First-principles data

compound  symmetry  functional  remark  ΔHf [eV atom⁻¹]
monoclinic Hf3FeCo2Pt6  C2/m  rev-vdW-DF2  doubtful: it includes the strain energy of another functional's geometry  -0.83